Simulation summary

| compound | system | theory | remark | ¹⁷O QCC (C_Q) [MHz] |
|---|---|---|---|---|
| a-InGaZnO4 at a low density of 5.53 g/cm³ | O atom (bonded to 2 In and 1 Ga; 1.94 Å from the defect) at interstitial H (charge -1; as a hydroxyl; nearest metals In at 2.6 Å, In at 2.7 Å, In at 2.9 Å, Ga at 3.1 Å and In at 3.3 Å) | LAK on r²SCAN geometries | such values missed their lab check; a learned potential made the glass; metals trap two of the electrons, and in HSE06 such forms are almost never as stable as charge +1 | 3.84 |